Simulation summary

rev-vdW-DF2 gives AlBr<sub>3</sub> (R-3, No. 148) (lattice parameters set to CrBr<sub>3</sub> values) a mean nearest-neighbor separation of 2.510 Å and an average distance from the Al site to its 6 nearest neighbors of 2.511 Å.

PBEsol gives Li4NH (I41/a) (+2% biaxial strain in the (100) plane, other dimensions held) a mean nearest-neighbor separation of 1.948 Å, a shortest center-to-vertex distance in the Li coordination polyhedron of 1.934 Å and a maximum distance from Li to its first-shell neighbors of 2.191 Å.

PBEsol gives LaYAl<sub>2</sub>O<sub>6</sub> (I-42m, No. 121) (lattice parameters set to LaBiAl<sub>2</sub>O<sub>6</sub> values) a mean nearest-neighbor separation of 2.012 Å and an average distance from the Y site to its 12 nearest neighbors of 2.673 Å.

PBE+D3(BJ) gives Cd2AsI (P3m1) (+4.5% shear strain between [0001] and [1-100]) a mean nearest-neighbor separation of 2.681 Å, a shortest center-to-vertex distance in the I coordination polyhedron of 3.020 Å and a maximum distance from I to its first-shell neighbors of 3.032 Å.